Computed values

Formula & Case & Method & Remark & Segregation energy from a substitutional site in bulk IrAl (negative if bound) [eV] \\
\hline
Co substituting for Al at the Σ5 (310)[001] symmetric tilt grain boundary in CsCl-type IrAl & substituting on the most open Al site, one solute atom per 0.85 nm² & DFT (r2SCAN) & not checked against measurements & 0.22 \\